Computed values

* Ba₂FeNbO₆ (barium ferroniobate) in P4/mmm, tetragonal, +2.4% equibiaxial strain in (001), other strain components zero: DFT (PBEsol) calculated VBM–CBM gap 0.00 eV